RPBE//rev-vdW-DF2 predicts that Ru(tmm)(CO)3 adsorbed on Ru(10-15) precovered with 8.9 NH per nm² (1.69 nm² cell, tmm: trimethylenemethane) (remark: the same calculation in rev-vdW-DF2 missed its lab check on clean surfaces; it may split as it lands) has a weakening of adsorption relative to the clean surface (positive if weaker) of 3.56 eV.

r2SCAN+rVV10//rev-vdW-DF2 predicts that Ir(C2H4)Cp adsorbed on Ir(211) precovered with 4.4 CO per nm² (supercell area of 1.82 nm²) (remark: the same calculation in rev-vdW-DF2 missed its lab check on clean surfaces; the clean surface's cell may differ in width) has a weakening of adsorption relative to the clean surface (positive if weaker) of 0.38 eV.

RPBE//rev-vdW-DF2 predicts that the Rh(C2H4)2(acetylacetonato) complex on Rh(111) pre-dosed with 7.6 O per nm² (1.57 nm² cell, acac: acetylacetonate) (remark: the same calculation in rev-vdW-DF2 missed its lab check on clean surfaces; it may split as it lands; the layer has a lower arrangement that the search missed; it binds differently on the clean surface) has a weakening of adsorption relative to the clean surface (positive if weaker) of 0.00 eV.

r2SCAN+rVV10//rev-vdW-DF2 predicts that CH3OH adsorbed on Mo(110) precovered with 1.1 PhMe per nm² (supercell area of 1.75 nm²) (remark: the same calculation in rev-vdW-DF2 missed its lab check on clean surfaces; the clean surface's cell may differ in width) has a weakening of adsorption relative to the clean surface (positive if weaker) of 0.11 eV.

RPBE//rev-vdW-DF2 predicts that Rh(CH2CHCH2)(CO) adsorbed on a MnP-type RhSi(011) slab (axes b < a < c), Si-terminated and precovered with 6.3 Cl per nm² (supercell area of 1.58 nm²) (remark: the same calculation in rev-vdW-DF2 missed its lab check on clean surfaces; it binds differently on the clean surface) has a weakening of adsorption relative to the clean surface (positive if weaker) of 1.22 eV.

RPBE//rev-vdW-DF2 gives MoF5 adsorbed on Si-terminated Mo3Si(110) precovered with 5.2 I per nm² (1.35 nm² cell) (remark: the same calculation in rev-vdW-DF2 missed its lab check on clean surfaces; an adsorbed state may be short-lived) a weakening of adsorption relative to the clean surface (positive if weaker) of 1.33 eV.